Simulation summary

Formula; Symmetry; System; Method; Remark; Result
beta-Si3N4; P63/m; O on N's site next to interstitial O, charge 0, spin 1/2, on the N site with 3 Si at a mean 1.73 Å, about Cs symmetry, nucleus: N with 3 Si at 1.71 to 1.74 Å, 2.58 Å from the atom with the most spin; HSE06; -; "isotropic ¹⁴N hyperfine coupling a 0.72 MHz; axial ¹⁴N hyperfine coupling b (A∥ = a + 2b) 2.53 MHz; quadrupole coupling eQVzz/h of ¹⁴N -2.03 MHz; field-gradient asymmetry η 0.22; net spin on the atom (in its Voronoi cell) 0.039 electrons; net s spin on the atom (in its PAW sphere) 0.001 electrons"
a parallel bilayer of WS2 midway between AbA BcB and AbA CaC stacking; -; under a vertical pressure of 2 GPa, sites lettered from the bottom, anions in capitals; LDA; not checked against measurements; "energy (enthalpy) relative to AbA BcB stacking 31.50 meV per unit cell; interlayer spacing between the facing atomic planes 2.869 Å"
missing O atom near the interface of amorphous HfO2 with amorphous InGa3Zn2O8; -; at a depth of 2.0 Å in amorphous HfO2 from interface 1, with 3 Hf and 1 Zn nearest neighbors; HSE06; "one site in one model; a charge may be bound only by the small cell; this method missed its lab check"; isotropic Hf-177 hyperfine coupling of the atom with the most spin (charge state +1) 86.1 MHz
MoI4 + AlH(CH3)2 → MoHI3 + Al(CH3)2I (gas-phase ligand exchange); -; -; ωB97X-D3(BJ); -; "Mo-I distance (reacting bond in the first reactant) 2.53 Å; Mo-I Mayer bond order (reacting bond in the first reactant) 1.28; Hirshfeld charge on the Mo in the first reactant 0.34 e; Al-H distance (reacting bond in the second reactant) 1.59 Å; Al-H Mayer bond order (reacting bond in the second reactant) 0.94; Hirshfeld charge on the Al in the second reactant 0.55 e"
4H-silicon carbide; -; boron on the carbon site, 4H polytype, charge +1, spin 1, on the quasi-cubic site of C, about Cs symmetry, nucleus: Si with 3 C at 1.87 to 1.88 Å and 1 B at 2.01 Å, 2.01 Å from the atom with the most spin; HSE06; "the ground state is unsure; the isotropic part lacks core polarization"; "isotropic ²⁹Si hyperfine coupling a 4.39 MHz; axial ²⁹Si hyperfine coupling b (A∥ = a + 2b) -9.30 MHz"
F2 on O-precovered Ir(111) (quarter monolayer, fcc hollows, 2×2 periodicity); -; coverage 0.98 per nm², reacted: split into 2 × F (on Ir), 1 F-F bond opened; vdW-DF2; not checked against measurements; reactive adsorption energy from the gas (negative if exothermic) -5.15 eV
wurtzite aluminum nitride; #186; aluminum antisite on the nitrogen site, charge -1, spin 1/2, about Cs symmetry, nucleus: Al with 3 N at 1.91 to 1.92 Å and 1 Al at 2.27 Å, 2.27 Å from the atom with the most spin; HSE06; the isotropic part lacks core polarization; "isotropic ²⁷Al hyperfine coupling a -24.2 MHz; axial ²⁷Al hyperfine coupling b (A∥ = a + 2b) -1.10 MHz"
gaseous W(CO)3(N2)⁺; -; cation of: tricarbonyl(dinitrogen)tungsten; ωB97M-V//ωB97X-D3(BJ); -; ground-state spin multiplicity 2
zirconium monosilicide; #63; Si-rich by 0.2 at.%; r2SCAN + dilute-defect thermodynamics; "this method missed its lab check on diffusion in compounds; a lower path may exist"; "effective activation energy at 300 °C of diffusion by the Si vacancy, formation plus migration (along b) 9.00 eV; effective activation energy at 300 °C of diffusion by the Zr vacancy, formation plus migration (along b) 5.39 eV; effective activation energy at 300 °C of diffusion by the Si antisite-vacancy pair, formation plus migration (along b) 3.66 eV; effective activation energy at 300 °C of diffusion by the Zr antisite-vacancy pair, formation plus migration (along b) 15.17 eV; effective activation energy at 300 °C of diffusion by the divacancy, formation plus migration (along b) 6.78 eV; effective activation energy at 300 °C of diffusion by the Si interstitial, formation plus migration (along b) 5.72 eV"
clean Ge(001)-(2×1); -; reaction SiH3Cl(g) → SiH2Cl* + H* (dissociative adsorption) at neighbouring atoms of two dimers in one row (bare Ge and bare Ge), 2.56 nm² surface cell; r2SCAN+rVV10; -; "Si-Ge distance at the transition state (a bond that the reaction forms) 2.67 Å; H-Ge distance at the transition state (a bond that the reaction forms) 1.81 Å; Si-H distance at the transition state (a bond that the reaction breaks) 1.70 Å; lower bound on the transition state's imaginary frequency 116 cm-1"
gas-phase dissociation La(OMe)3⁺ → La(OMe)2 + OCH3⁺ (rearranged); -; -; ωB97M-V//ωB97X-D3(BJ); not checked against measurements; dissociation energy at 0 K 3.56 eV
gaseous CoF(OH); -; name: fluoro(hydroxo)cobalt; B2GP-PLYP-D3(BJ)//ωB97X-D3(BJ); "not checked against measurements; an electronic state is unsure; not a one-electron transition, so may not be a spectrum's first strong band"; vertical ionization energy 10.80 eV
Ni(Me-amd)2 adsorbed on Al/Ni-terminated NiAl(110); -; Me-amd: N,N'-dimethylacetamidinate; RPBE//rev-vdW-DF2; the same calculation in rev-vdW-DF2 missed its lab check; "adsorption energy (negative if bound) -0.98 eV; formation energy (against Ni(s), CH4(g), NH3(g) and H2(g)) 11.12 eV"
scission of surface-bound COH into surface-bound OH and a carbon adatom on Rh(211); -; -; rev-vdW-DF2; -; "C-O distance in the transition state (breaking bond) 2.07 Å; magnitude of the transition state's imaginary frequency (rigid slab) 282 cm-1; net Bader charge on the adsorbate in the transition state -0.70 e; zero-point correction to the forward barrier -0.06 eV"
amorphous InGaZnO4 with 6.9×10¹⁴ OH/cm²; -; reaction O-H* + MoO2Cl2 → O-MoOCl2(OH)*, 1.16 nm² supercell; HSE06-D3(BJ)//r2SCAN+rVV10; "not checked against measurements; one patch of a glass that a learned potential made; the slab has a lower form"; reaction energy (from the separated reactants to the adsorbed products, with the surface annealed) -1.66 eV
dissociation of adsorbed HCO into CH* and O* on Si-terminated Mo3Si(110); -; -; optB88-vdW//rev-vdW-DF2; the same calculation in rev-vdW-DF2 missed its lab check; activation barrier from the adsorbed reactant 0.40 eV
pair of neutral H and Os atoms in vacuum; -; lowest state found, referenced to the free atoms; scalar-relativistic MP2; "not checked against measurements; lacks spin-orbit coupling, which matters here"; "interaction energy (0.45 Å apart) 178.8 eV; interaction energy (0.5 Å apart) 130.7 eV; interaction energy (0.6 Å apart) 71.90 eV; interaction energy (0.7 Å apart) 40.48 eV; interaction energy (0.8 Å apart) 22.75 eV; interaction energy (0.9 Å apart) 12.27 eV"
the reaction SiCl2CH3* → CH3* + SiCl2* on Co(0001); -; -; rev-vdW-DF2; this method missed its lab check; activation barrier from the adsorbed reactant 0.80 eV
gaseous Cr(OH)2; -; name: dihydroxochromium; ωB97X-D3(BJ); -; "Cr-O distance (center to ligand) 1.811 Å; O-Cr-O angle 147 degrees"
gas-phase reaction e + SeO2Cl2 → SeO2Cl + Cl⁺ + 2e; -; -; PBE0-D3(BJ)//ωB97X-D3(BJ); not checked against measurements; thermochemical threshold energy at 0 K 14.97 eV
CHOH adsorbed on Al-terminated RuAl(100); -; -; rev-vdW-DF2; this method missed its lab check; formation energy (against CH4(g), H2O(g) and H2(g)) 1.83 eV
Ru substituting for Mo in free-standing monolayer 2H-MoSe2; -; -; r2SCAN+rVV10; not checked against measurements; formation energy when neutral (from hcp Ru and bcc Mo) 2.33 eV
amorphous InGaZnO_x (In/Ga/Zn molar ratio 2/2/1); -; "O atom (bonded to 2 In and 1 Ga; 3.59 Å from the defect) at interstitial H (charge +1; as a hydroxyl; nearest metals Ga at 2.3 Å, Ga at 2.3 Å, Zn at 2.4 Å, Zn at 2.5 Å and In at 2.6 Å)"; HSE06 on r2SCAN geometries; "such values missed their lab check; a learned potential made the glass; includes a lasting rearrangement of the glass"; quadrupole coupling C_Q of ¹⁷O 5.05 MHz
restructured a-Ta2O5 with OH groups after adsorption of 1.6 HF molecules per nm²; -; 1.27 nm² surface cell; r2SCAN+rVV10; one patch of a glass that a learned potential made; "highest occupied level of the slab's upper half (relative to vacuum) -7.39 eV; lowest unoccupied level of the slab's upper half (relative to vacuum) -3.60 eV"
amorphous Ga2O3; -; "O atom (neighbours Ga at 1.85 Å (which has 4 O), Ga at 1.96 Å (4 O), Ga at 2.07 Å (5 O); 2.6 Å from the defect) at an O vacancy (charge +1; the missing O was bonded to 3 Ga; nearest metals Ga at 1.7 Å, Ga at 2.3 Å, Ga at 3.1 Å, Ga at 3.3 Å and Ga at 3.6 Å)"; LAK on r2SCAN geometries; "a learned potential made the glass; this form is never the stable one in HSE06"; "net s spin on the atom (in its PAW sphere) 0.007 electrons; net p spin on the atom (in its PAW sphere) 0.048 electrons"
adsorbate-free monoclinic HfO2(-111); -; one impact of a neutral 5 eV Cl atom, incident along the normal, aimed at a point 0.1 Å from the highest Hf atom, on a line that passes 1.69 Å from O at the top and 0.10 Å from Hf 0.9 Å below the top, slab at 0 K, depths below the host's highest atom, negative above it; r2SCAN molecular dynamics; one trajectory, not a mean; "kinetic energy of the slab (at 72.9 fs) 2.20 eV; kinetic energy of the slab (at 90.2 fs) 1.37 eV; kinetic energy of the slab (at 109.6 fs) 1.21 eV; kinetic energy of the slab (at 151.4 fs) 1.39 eV"
amorphous Ga-Zn oxide (Ga:Zn = 2:1); -; "O atom (neighbours Ga at 1.87 Å (which has 4 O), Zn at 2.00 Å (5 O), Zn at 2.00 Å (3 O), Ga at 2.33 Å (5 O); H at 2.22 Å; 2.22 Å from the defect) at an O vacancy holding one H (charge -1; as H on metal; the missing O was bonded to 2 Ga and 1 Zn; nearest metals Ga at 1.3 Å, Ga at 2.0 Å, Zn at 2.1 Å, Ga at 3.1 Å and Ga at 3.3 Å)"; LAK on r2SCAN geometries; "such values missed their lab check; a learned potential made the glass; metals trap two of the electrons, and in HSE06 such forms are almost never as stable as charge +1"; "quadrupole coupling C_Q of ¹⁷O 4.52 MHz; field-gradient asymmetry η 0.51"
amorphous In2O3; -; "O atom (bonded to 4 In; 2.61 Å from the defect) at an O vacancy holding two H (charge 0; as two H on metals; the missing O was bonded to 4 In; nearest metals In at 2.0 Å, In at 2.2 Å, In at 2.3 Å, In at 2.6 Å and In at 3.7 Å)"; HSE06 on r2SCAN geometries; "such values missed their lab check; a learned potential made the glass"; quadrupole coupling C_Q of ¹⁷O 2.26 MHz
amorphous InGaZnO_x (In/Ga/Zn molar ratio 5/1/3); -; O atom (neighbours In at 2.10 Å (which has 5 O), In at 2.11 Å (6 O), In at 2.15 Å (6 O)), quenched sample no. 1, free of defects; HSE06 ΔSCF on r2SCAN geometries; "not checked against measurements; a learned potential made the glass"; core-level O 1s binding-energy shift (relative to its element's mean in the defect-free film) -0.60 eV
Si(100)-(2×1), with one H on each dimer atom; -; reaction RuCpEt(CO)2 → Ru(C5H5)Et(CO)* + CO (RuCpEt(CO)2 = dicarbonyl(cyclopentadienyl)(ethyl)ruthenium), 1.18 nm² cell; optB88-vdW//r2SCAN+rVV10; "r2SCAN+rVV10 missed its lab check on barriers; a lower path may exist"; "activation barrier (from the adsorbed state) 2.15 eV; transition-state energy (relative to the separated reactants) 1.47 eV"
Au2LaSi2; #139; geometry optimized at the r²SCAN level; LAK; -; "ballistic conductance per area (across the (001) plane) 0.426 ×10¹⁵ S/m²; ballistic conductance per area (across the (100) plane) 0.423 ×10¹⁵ S/m²; ballistic conductance per area (across the (110) plane) 0.414 ×10¹⁵ S/m²; ballistic conductance per area (across the (101) plane) 0.428 ×10¹⁵ S/m²; ballistic conductance per area (across the (111) plane) 0.420 ×10¹⁵ S/m²"
the gas-phase dissociation SnH2(NH3)⁻ (in loosely held pieces) → SnH(NH3)⁻ (as loosely held pieces) + H; -; -; ωB97M-V//ωB97X-D3(BJ); not checked against measurements; dissociation energy at 0 K 2.66 eV